formula  method  remark  Γ_hop per path in the second easiest direction at 25 °C [s⁻¹]  Γ_hop per path in the second easiest direction at 100 °C [s⁻¹]  Γ_hop per path in the second easiest direction at 250 °C [s⁻¹]  Γ_hop per path in the second easiest direction at 400 °C [s⁻¹]
a single Au adatom on bare AlN(10-10)  transition-state theory on rev-vdW-DF2 with r²SCAN+rVV10's prefactor  the same calculation in r2SCAN+rVV10 missed its lab check on barriers  5.7  1300  680000  2.1e+07
isolated Mo_ad on Cu(110) (biaxial tension, ε = 3%)  transition-state theory on RPBE with r²SCAN+rVV10's prefactor  not checked against measurements; the adatom is metastable, as it's lower once it enters or rearranges the surface  9.9e-09  0.00013  6.0  2400
a single Ag adatom on Si(100)-(2×1), with one Cl on each dimer atom  transition-state theory on rev-vdW-DF2 with r²SCAN+rVV10's prefactor  the same calculation in r2SCAN+rVV10 missed its lab check on barriers  680  46000  5.4e+06  7.7e+07
As monomer on bare InAs(110)  transition-state theory on HSE06//r²SCAN+rVV10 with r²SCAN+rVV10's prefactor  the same calculation in r2SCAN+rVV10 missed its lab check on barriers  7.6e-06  0.028  330  59000
a single Rh adatom on bare tetragonal W2N(001), of the β-Mo2N type  transition-state theory on rev-vdW-DF2  the same calculation in r2SCAN+rVV10 missed its lab check on barriers; the surface is metastable, as it has a lower form  6e-10  1.1e-05  0.82  410
a single Cu adatom on bare GaN(10-10)  transition-state theory on HSE06//r²SCAN+rVV10 with r²SCAN+rVV10's prefactor  the same calculation in r2SCAN+rVV10 missed its lab check on barriers  3.4e-06  0.018  340  78000
lone Ir adatom on W(110) with 0.5 ML of O preadsorbed at threefold hollows in a (2×1) pattern  transition-state theory on rev-vdW-DF2 with r²SCAN+rVV10's prefactor  the same calculation in r2SCAN+rVV10 missed its lab check on barriers; the prefactor is assumed, and may be tenfold off  1.7e-29  3e-21  7.5e-12  1.2e-06
Ru adatom on Mo(211)  transition-state theory on PBEsol with r²SCAN+rVV10's prefactor  the same calculation in r2SCAN+rVV10 missed its lab check on barriers  8.5e-21  2.6e-14  6.7e-07  0.0084